DFT results

Formula, Symmetry, Theory, Atomic volume [Å³/atom]
tetragonal Sn3MgSr, #119, r2SCAN, 29.8
orthorhombic ScK3P2, #72, r2SCAN+rVV10, 31.2